| Formula | Symmetry | Method | Result |
|---|---|---|---|
| NaLiF2 | R-3m | r2SCAN | conduction-band effective mass parallel to the ab plane 0.68 m_e; effective mass of electrons along the crystallographic c axis 0.73 m_e |
| C14H14ClN3O | P-1, no. 2 | r2SCAN+rVV10 | effective electron mass at 19° to the [011] direction 7.4 m_e; electron effective mass m* along a direction tilted 20° from the reciprocal axis b* 12 m_e; electron eff. mass (14° off the (100) normal) 40 m_e |
| GaO5OsSr | C2/c, no. 15 | r2SCAN | effective mass of electrons along the crystallographic c axis 0.64 m_e; effective mass of electrons normal to the (100) plane 9.1 m_e; effective electron mass in the b direction 12 m_e |
| Cm2O2Se | P-3m1 | r2SCAN | conduction-band effective mass parallel to the ab plane 0.82 m_e; effective mass of electrons along the crystallographic c axis 0.64 m_e |
| Na2PuSe3 | C2/m, no. 12 | r2SCAN+rVV10 | a-axis electron effective mass 5.7 m_e; effective electron mass in the b direction 17 m_e |
| Ag2BaBr8Zr | P-1, no. 2 | r2SCAN+rVV10 | me* at 21° from a 1.5 m_e; effective electron mass at 20° to the [1−11] direction 2.5 m_e; effective electron mass along a direction 12° from [010] 3.6 m_e |
| YBSe3 | P21/c | r2SCAN | electron effective mass in a direction tilted 6 degrees from the perpendicular to the ab plane 0.61 m_e; me* at 6° from a 0.98 m_e; effective electron mass in the b direction 2.0 m_e |
| C15H12Ag2N4O6S | P-1, no. 2 | r2SCAN+rVV10 | me* at 7° from a 2.9 m_e; electron effective mass in a direction tilted 7 degrees from the perpendicular to the ab plane 16 m_e; effective electron mass along a direction 7° from [010] 47 m_e |
| BrF2HPb | P21/m, no. 11 | r2SCAN | effective electron mass in the b direction 0.51 m_e; effective electron mass at 3° to the c direction 0.54 m_e; electron eff. mass (3° off the (100) normal) 0.71 m_e |
| C7H7ClCoN2O4 | C2/c, no. 15 | r2SCAN+rVV10 | effective mass of electrons along the crystallographic c axis 3.8 m_e |
| F6FeTl2Zn | Immm, no. 71 | r2SCAN+U | a-axis electron effective mass 0.51 m_e; effective electron mass in the b direction 0.54 m_e; effective mass of electrons along the crystallographic c axis 0.54 m_e |
| Ag3F6Mn | P21/c, no. 14 | r2SCAN+U | effective electron mass at 7° to the c direction 2.6 m_e; effective electron mass in the b direction 4.8 m_e; electron eff. mass (7° off the (100) normal) 26 m_e |
| I3Na7O2 | Cmmm, no. 65 | r2SCAN+rVV10 | effective mass of electrons along the crystallographic c axis 0.29 m_e; a-axis electron effective mass 0.36 m_e; effective electron mass in the b direction 0.39 m_e |
| AgH6IrK2 | P-3m1, no. 164 | r2SCAN | conduction-band effective mass parallel to the ab plane 0.78 m_e; effective mass of electrons along the crystallographic c axis 0.55 m_e |
| lithium terbium polyphosphate | C2/c, no. 15 | r2SCAN | electron eff. mass (13° off the (100) normal) 0.52 m_e; effective electron mass in the b direction 0.53 m_e; effective electron mass at 13° to the c direction 0.57 m_e |
| Ga3O7V | R3m, no. 160 | r2SCAN | conduction-band effective mass parallel to the ab plane 13 m_e; effective mass of electrons along the crystallographic c axis 4.7 m_e |